First-principles data

r²SCAN+rVV10 gives As₂P (space group C2/m) a mean on-site interatomic force constant (IFC) for As of 159 N/m and a mean on-site interatomic force constant (IFC) for P of 170 N/m.